Calculations on hexafluorobutadiene adsorbed on a free monolayer of MoS2, with one top S in 16 missing (coverage 0.72 per nm², intact) with r²SCAN+rVV10 yield a shortest nonbonded distance from adsorbate C to surface S of 3.36 Å.